{"compound": "orthorhombic Ti2SeBr4", "space_group": "Imm2, #44", "method": "r2SCAN+U+rVV10", "largest local moment [μB]": 0.89, "net magnetization [T]": 0.00, "energy of the lowest non-ferromagnetic order relative to the ferromagnetic state [meV per magnetic atom]": -14}
{"compound": "monoclinic BiLi11O8", "space_group": "C2/c, #15", "method": "r²SCAN", "cell volume per atom [Å³/atom]": 9.0}
{"compound": "2H-tin disulfide", "space_group": "P-3m1, #164", "method": "r2SCAN+rVV10", "E_exf per unit area [meV/Å²]": 15.9}
{"compound": "rhombohedral SrCaC2O6", "space_group": "R-3, #148", "method": "r2SCAN, harmonic", "frequency of the lowest-lying optic mode at the Brillouin-zone centre (r²SCAN, imaginary taken as negative) [cm⁻¹]": 48, "r2SCAN frequency of the highest-lying Γ phonon before the LO-TO correction [cm⁻¹]": 1442, "lowest cell-doubling phonon frequency (r2SCAN, negative if imaginary) [cm⁻¹]": -51, "largest imaginary phonon frequency (r2SCAN, given as negative, 0 if none) [cm⁻¹]": -51, "maximum phonon frequency (r2SCAN) [cm⁻¹]": 1553}